First-principles data

At the HSE06 level, ScPtAg(100) (space group P4/nmm) (8.7 Å thick film) shows a calculated bandgap of 0.00 eV.
At the r²SCAN level, TiV$_5$(110) (space group C2/m) (10.9 Å thick film) shows a DOS within ~0.2 eV of E$_F$ of 1.336 states/eV per atom.
According to HSE06, the (10-10) surface of hcp Ba (space group P63/mmc) (7.5 Å film) (remark: doubtful: it includes the strain energy of another functional's geometry) has an E$_{surf}$ of 0.34 J/m².
At the r²SCAN level, a Br substitutional on Se (site 2 of 2) in Pb$_8$S$_3$Se$_4$Te (space group P4/mmm) (sublattice concentration 1/8) shows a unit-cell parameter a of 4.379 Å, a c of 24.65 Å, an average nearest-neighbor distance at the 6-coordinate dopant site of 3.154 Å and a lattice volume change on a per-atom basis of 1.179 %.
According to r²SCAN+rVV10, a Zr substitutional on Hf in HfNiAl$_5$ (space group P4/mmm) (sublattice concentration 1/4) has a substitution energy of -0.41 eV.
At the DD-RSH-CAM level, Ge$_2$N$_2$O (space group Cmc2$_1$) shows a calculated bandgap of 5.68 eV.
According to HSE06, Nb3AlC (space group Cmcm) has a DOS within ~0.4 eV of E$_F$ of 0.357 states/eV per atom.
According to HSE06, V$_4$NiGa(010) (space group Cmmm) (6.2 Å thick film) (remark: doubtful: it includes the strain energy of another functional's geometry) has an E$_{surf}$ of 3.78 J/m².
At the r²SCAN level, a Ni substitutional on Li in LiFeSiO$_4$ (space group Pc) (sublattice concentration 1/4) shows a unit-cell parameter a of 4.965 Å, a lattice constant b of 5.473 Å, a c of 7.847 Å, an average nearest-neighbor distance at the 4-coordinate dopant site of 1.994 Å and a lattice volume change on a per-atom basis of 0.022 %.
At the r²SCAN level, a Se substitutional on As (site 2 of 2) in In$_4$P$_2$AsSb (space group Cm) (sublattice concentration 1/6) (remark: doubtful) shows a substitution energy of 0.05 eV.
According to r²SCAN, TiVZn$_4$(110) (space group P4/mmm) (9.6 Å thick film) (remark: doubtful: the cell isn't fully relaxed) has a net magnetization of 0.29 μ_B/atom.
At the PBEsol+U level, BaCrP$_2$O$_7$ (space group P$\bar{1}$) shows a largest local spin magnetic moment μ$_{spin}$ of 3.835 μ_B.
According to r²SCAN, Sr$_2$Pt$_3$AgSn$_4$ (space group P$\bar{4}$m2) has a DOS within ~0.4 eV of E$_F$ of 0.431 states/eV per atom.
According to HSE06, Co substituting for W in delta-WN (space group P-6m2) (1 in 18) has a substitution energy of -1.18 eV.
According to HSE06, O substituting for Cl in CuH3NCl (space group I213) (1 in 8) has a substitution energy of 2.91 eV.
At the r²SCAN level, Sb substituting for Po (site 1 of 3) in Tl2Po (space group P3) (11.1% Sb) (remark: doubtful: the moment doesn't fit the electron count, so bands are partly filled on this k-mesh) shows a net spin magnetic moment per cell of 0.749 μ_B and a largest local spin magnetic moment μ$_{spin}$ of 0.107 μ_B.